Compound & System & Method & Mean length of the stretching bonds [Å] & Cartesian force constant between the bond's two atoms (along the bond) [eV/Å²] & Hydrogen-bond length from H to Cl [Å] \\
\hline
α-cristobalite SiO$_2$(101) slab bearing 4.9 single silanols (≡Si-OH) per square nanometer of surface & band of the O-H stretch of hydrogen-bonded OH bonded to Si (one mode per cell) at the reacting site before the step O-MoOCl3* + NH3 → O-MoOCl2(NH2)* + HCl (earlier: MoOCl4 binds at O-H and loses Cl as HCl), supercell cross-section 1.6 nm² & r²SCAN+rVV10 & 0.967 & 46.2 & 2.28 \\